Computed values

MACE-MPA-0 (machine-learned potential) run on CuRh2Se4 [Fd-3m] finished: volume = 20.2 Å³/atom
HSE06@PBE run on Ba2OI2 [Cmmm], +2% uniaxial strain along [010], other dimensions held finished: calculated band gap = 3.55 eV
DFT-PBE run on SrPtCoAs2 (strontium platinum cobalt arsenide) [P21/c] finished: volume = 18.5 Å³/atom
DFT-r2SCAN run on GaVC2 (gallium vanadium carbide) [Cm], +4.5% (001) biaxial strain, out-of-plane dimension fixed (remark: doubtful) finished: hole mass (harmonic mean over directions) = 1.317 m_e
PET-OMat-S (machine-learned potential) run on GeSiO4 [Cmmm], +1.5% biaxial strain in the (001) plane finished: lowest optical phonon at the zone centre (negative if imaginary) = 179.8 cm⁻¹
DFT-r2SCAN run on MgAl3 [Cmmm] finished: volume = 17.3 Å³/atom
MACE-MPA-0 (machine-learned potential) run on TaNb3C4 (tantalum niobium carbide) [C2/m] (remark: without LO-TO splitting) finished: highest zone-center phonon frequency = 674 cm-1
DFT-PBEsol run on RePt2Ni intermetallic [P4/mmm] finished: formation energy = 0.11 eV/atom
rev-vdW-DF2 run on HfSSe [P2/m], -0.5% uniaxial strain along [001] finished: volume = 23.6 Å³/atom
DFT-PBE run on Ag2ZnSnS4 (silver zinc tin sulfide) [I-42m] finished: lowest optical phonon at the zone centre (negative if imaginary) = 44.66 cm⁻¹
MACE-MPA-0 (machine-learned potential) run on Ba2FeSnO6 (barium iron tin oxide) [P4/mmm] finished: lowest optical phonon at the zone centre (negative if imaginary) = 89.02 cm⁻¹
DFT-PBEsol run on Pt2GeSi [Pmc21], (001)-plane biaxial strain: -1% finished: longest distance from Si to its first shell of neighbours = 2.942 Å, strain normal to the (001) plane = 1.113 %
PET-MAD-S 1.6+D3(BJ) (machine-learned potential) run on Bi2S3 (bismuth sulfide) [R-3m] finished: lowest optical phonon at the zone centre (negative if imaginary) = 41.88 cm⁻¹
PW91 run on ZnTiIr2 intermetallic [Fm-3m], (111)-plane biaxial strain: -0.8% (remark: doubtful) finished: density of states within about 0.2 eV of the Fermi level = 0.104 states/eV per atom
DFT-PBEsol run on Mg4S2SeTe [P3m1] finished: volume = 25.8 Å³/atom
DFT-PBE run on Ba2RuNbO6 (barium ruthenium niobium oxide) [Fm-3m] finished: density = 6.907 g/cm³, mean distance to the nearest neighbour = 2.194 Å, lattice constant a = 8.158 Å, mean distance from the Ba site to its 12 nearest neighbours = 2.885 Å